r²SCAN run on P substituting for Si at the (211) twin boundary in C11b MoSi2, one solute atom per 0.85 nm² (remark: not checked against measurements) finished: impurity segregation energy at the most favourable site with respect to a substitutional lattice site in bulk MoSi2 (negative = exothermic) = -0.35 eV
PW6B95-D3(BJ)//ωB97X-D3(BJ) run on the gas-phase protolysis InCl3 + CH3CH(CH3)OH → In(CH3CH(CH3)O)Cl2 + HCl finished: heat of reaction ΔH at 298 K = 74.0 kJ mol⁻¹
HSE06 run on rhombohedral perovskite LAO, Mo_Al center, Δμ_i = 0 for all elements, relative to the elemental phases (remark: a hybrid suits this metal reservoir poorly; not checked against measurements) finished: defect formation energy at the valence band maximum (q = -1) = 9.93 eV
PBEsol on HSE06 geometries run on alpha-aluminum oxide, Rh_i center, charge 0, spin 1/2, about C1 symmetry, nucleus: Al with 5 O at 1.80 to 1.98 Å, 2.42 Å from the atom with the most spin finished: ²⁷Al quadrupolar coupling constant = 5.26 MHz, Voronoi atomic spin population ρ = -0.007 electrons
harmonic transition-state theory on r²SCAN+rVV10//rev-vdW-DF2 run on N2H4* → 2 NH2* step on Rh(211) bearing an adlayer of 2.8 CH2CHCH2/nm², periodic surface cell of 1.07 square nanometres (remark: the same calculation in rev-vdW-DF2 missed its lab check on clean surfaces' barriers; the slab's lower magnetic state isn't used) finished: log10 k_fwd (s⁻¹) at 200 °C = 7.8, log10 k_fwd (s⁻¹) at 300 °C = 8.7, log10 k_fwd (s⁻¹) at 400 °C = 9.4, log10(k_rev/s⁻¹) at 300 °C, per site at unit coverages = -7.5
RPBE ΔSCF on r²SCAN+rVV10 geometries run on clean C54-TiSi2(001), surface Ti atom (bonded to H and 7 Si, and to C and Al of the adsorbate; 0.1 Å above the adsorbate-free surface's top heavy atom) beside reacted AlMeCl2 (inserted into a surface bond), surface coverage 0.64 nm⁻² (remark: its lab check passed, but had no case like this; the thin slab distorts; the surface is metastable, as it has a lower form; its calibration, in a metal, may not carry over; other products may be lower) finished: Ti 2p3/2 BE (vs. E_F, one-point calibration to experiment) = 453.90 eV
harmonic transition-state theory on rev-vdW-DF2 run on the reaction MoCp(CO)2(NO)* + O* → Mo(CO)2(NO)* + cyclo[CH(O)CHCHCHCH]* on Mo(111) (remark: this method missed its lab check on barriers; the path's real top is probably higher; only an estimate, as no saddle converged) finished: log10(k_rev/s⁻¹) at 300 °C, per site at unit coverages = 3.1
LDA run on zinc blende GaN with Be on 16.7% of the cation sites and Zr on 16.7% of the cation sites, stress-free, one quasi-random Ga32Be8Zr8N48 cell (remark: not checked against measurements; sensitive to the k-mesh or electronic state) finished: energy referenced to the wurtzite polymorph = 23.1 meV per formula unit
r²SCAN with a full core hole run on amorphous oxide with a metal composition of In:Ga:Zn = 3:2:1, O atom (neighbours In at 2.04 Å (which has 5 O), In at 2.07 Å (4 O), In at 2.25 Å (4 O); 3.54 Å from the defect) at an O vacancy (charge 0; the missing O was bonded to 2 In and 1 Ga; nearest metals In at 1.8 Å, In at 2.3 Å, Ga at 2.6 Å, Ga at 3.0 Å and Ga at 3.3 Å) (remark: such values missed their lab check; a learned potential made the glass; it may ionize in a larger cell) finished: defect-induced shift of the same atom's O K-edge onset = -1.02 eV, change in oxygen K-edge X-ray absorption centroid energy from that of the same atom without the defect = -0.05 eV
RPBE//rev-vdW-DF2 run on AlH2Cp adsorbed on Al-terminated NiAl(100) (remark: the same calculation in rev-vdW-DF2 missed its lab check; an adsorbate's ring lies on the surface, and has nearly left its metal) finished: formation energy (against AlH2Cp(g)) = -2.09 eV, formation energy relative to Al(s), CH4(g) and H2(g) = 5.07 eV
PBEsol ΔSCF on r²SCAN+rVV10 geometries run on hydroxylated monoclinic ZrO2(-111), with 4.5 bridging OH per nm², surface Zr atom (bonded to 2 H and 6 O; 1.7 Å below the adsorbate-free surface's top heavy atom) beside intact adsorbed SiH3(NiPr2), coverage 0.75 per nm² (remark: its lab check passed, but had no case like this; its calibration, in a metal, may not carry over; a bond of the surface opens; less sure for a transition metal in a compound) finished: Zr 3d5/2 binding energy (referenced to the vacuum level of the adsorbate-free surface, calibrated to one measured line) = 185.30 eV
one-shot HSE06 on r²SCAN+rVV10 orbitals and geometries run on isolated slab with 6 metal-atom layers built from bulk ferroelectric Pca21 ZrO2 in the (010) orientation, polar axis along c, 2×1 cell, no passivation, 1 Zr replaced by La with 1 interstitial H per 54 Å² cell, dopants in the first cation layer (remark: the same calculation in r2SCAN+rVV10 missed its lab check; the doped film is only metastable with the dopants in the middle) finished: ΔE_seg referenced to the film's central layers (negative if exothermic) = -1.692 eV per La
r²SCAN+rVV10 run on Hf2Si2O5N2 (amorphous), reaction Si-N + HCl → Si-Cl + H-N of one molecule with one Si-N bond, for the bond with the lowest-energy transition state found (remark: barely checked against measurements; a learned potential made the glass; probably about 0.2 eV too low, to judge by coupled cluster on molecules; the search is unsure in glasses with a metal; the molecule may have easier ways to react; the attacked bond doesn't fully break; includes the molecule's move from another atom, where it may react more easily) finished: E_act with respect to the molecule's most favorable state next to the bond = 0.55 eV
r²SCAN run on amorphous Ga-Zn oxide (Ga:Zn = 2:1), O atom (bonded to 3 Ga; 3.51 Å from the defect) at an O vacancy (charge 0; the missing O was bonded to 2 Ga and 1 Zn; nearest metals Ga at 1.4 Å, Ga at 1.7 Å, Zn at 2.3 Å, Ga at 3.1 Å and Ga at 3.1 Å) (remark: not checked against measurements; a learned potential made the glass; with the core hole its sign may differ) finished: O 1s binding energy shift without final-state effects, relative to the O average in the defect-free film = 0.62 eV, change in the atom's initial-state O 1s binding energy on introducing the defect = 0.04 eV
r²SCAN run on PZT 50/50 (Pb2ZrTiO6) [R3m], Ni_Zr center (remark: this charge state isn't settled) finished: nearest-neighbour Ni–O distance, charge state -4 = 1.82 Å, nickel displacement from the lattice site in the -4 charge state = 1.21 Å
r²SCAN+rVV10 run on α-cristobalite SiO2(101) with 4.9 single silanols per nm², reaction O-InEt2* + H2O → O-InEt(OH)* + C2H6 (co-reactant's ligand exchange; following O-H* + InEt3 → O-InEt2* + C2H6; the grafted In is bonded to one O and one OH of the surface), 1.63 nm² cell finished: length of the newly formed In–O bond in the product = 1.99 Å, length of the newly formed H–O bond in the product = 1.00 Å
PBEsol on HSE06 geometries run on ZrSiO4 [I41/amd], F on O's site, charge 0, spin 1/2, about Cs symmetry, nucleus: Zr with 8 O at 2.12 to 2.31 Å, 3.63 Å from the atom with the most spin (remark: this charge is never the stable one) finished: Voronoi atomic spin population ρ = 0.007 electrons
DD-r²SCAN run on InGaZnO4 [P2/m], Hf on In's site next to a vacancy of Ga, with its cations ordered, on the In site with 6 O neighbours at a mean 2.19 Å, net spin 1 μB at charge -1 and 0 μB at charge -2 finished: E(−/2−) - E_VBM = 2.10 eV, E_CBM - E(−/2−) = 1.98 eV
PBE0-D3(BJ)//ωB97X-D3(BJ) run on the product complex of the gas-phase ligand exchange Rh(acac)(cod) + SiCl4 → Rh(cod)Cl + SiCl3OC(CH3)(CHC(CH3)(O)), singlet; acac: acetylacetonate, cod: 1,5-cyclooctadiene (remark: not checked against measurements) finished: enthalpy at 298 K with respect to the infinitely separated reactants = -41.4 kJ mol⁻¹
LC-ωPBE-D3(BJ)/SMD//B3LYP-D4 run on the aqueous oxidation of the Ge-Si bond of Ge(OH)3-SiH3 (a cluster model of SiGe) by H2O2 with F⁻, 3 further explicit waters, etchant at 1 mol/L, its parts already together, multistep oxidation (remark: this method missed its lab check) finished: Gibbs energy change ΔG for forming the prereaction complex from the separated reactants at 25 °C = 12.0 kJ mol⁻¹, free energy of the Si–F bond-forming transition state TS1 relative to the isolated reactants at 25 °C = 42.6 kJ mol⁻¹, relative Gibbs free energy of Int1 (bond unbroken, 25 °C, separated reactants = 0) = 26.3 kJ mol⁻¹, ΔG of TS2 vs. separated reactants (Ge–Si cleavage, 25 °C) = 45.7 kJ mol⁻¹, Gibbs free energy of the second intermediate (bond cleaved, nothing in its place) relative to the separated reactants at 25 °C = 7.7 kJ mol⁻¹, third transition-state free energy at 25 °C for silicon–oxygen bond formation with hydrogen transfer, referenced to infinitely separated reactants = 24.0 kJ mol⁻¹
DD-r²SCAN + one-dimensional multiphonon theory with HSE06 coupling run on 4H-SiC [P63mc], Ge on Si's site next to a vacancy of C, on the hexagonal site of Si and the quasi-cubic site of C, net spin 1 μB at charge +1 and 0 μB at charge 0 (remark: a lower electronic state was found; from an extrapolated curve; other routes probably dominate; such values missed their lab check badly, and real capture can be far faster) finished: electron trapping cross-section at room temperature, direct multiphonon mechanism, trap charge +1 before capture = 3.9e-18 cm²
PBEsol ΔSCF on r²SCAN+rVV10 geometries run on hydroxylated bixbyite In2O3(111) surface with 3.4 bridging OH groups per nm², C atom (in C2H3O2; bonded to 3 H and C) of the adsorbed product of the step OH* + AcOH → OAc* + H2O, surface coverage 0.56 nm⁻² (remark: not checked against measurements; the product may have lower forms) finished: ΔE_B(C 1s) relative to C coordinated by 3 H and one C in AcOH gas = -1.74 eV
optB86b-vdW on r²SCAN geometries run on Mo3Si [Pm-3n], Pt migration by the vacancy mechanism, on Mo's site, paired with a vacancy of Mo, rich limits set by the pure elements or spontaneous vacancies, ignoring other compounds (remark: the same calculation in r2SCAN missed its lab check; an upper bound; diffusion in real samples may be far faster) finished: activation energy of diffusion with equilibrium vacancies, Mo-rich = 3.79 eV, activation energy of diffusion with equilibrium vacancies, Si-rich = 3.38 eV
LC-ωPBE-D3(BJ)/SMD//B3LYP-D4 run on the aqueous cleavage of the Hf-O bond of Hf(OH)3-OHf(OH)3 (a cluster model of HfO2) by HF2⁻ with NH4⁺, 3 further explicit waters, etchant at 1 mol/L, its parts already together, a path on which the metal first binds the new group (remark: this method missed its lab check; includes the metal's uptake of water; the metal may hold too few waters; forms with a further bridge, which can be much lower, were left out) finished: G_rel of the 1st intermediate (intact bond, new metal-bound group other than H2O, T = 25 °C, referenced to separated reactants) = -166.4 kJ mol⁻¹, G(TS2) − ΣG(isolated reactants) for the Hf–F bond-forming step at 25 °C = -120.5 kJ mol⁻¹, second-intermediate free energy referenced to the free reactants (bond not yet broken, entering group other than water bonded to the metal, 25 °C) = -177.9 kJ mol⁻¹, G_rel of the 3rd TS (Hf-O bond-breaking step, T = 25 °C, zero at isolated reactants) = -125.8 kJ mol⁻¹, Gibbs energy ΔG of the post-reactive complex relative to the reactants at infinite separation (25 °C) = -162.5 kJ mol⁻¹